DFT-LDA run on PdHgIn4 in P4/mmm finished: calculated band gap = 0.0 eV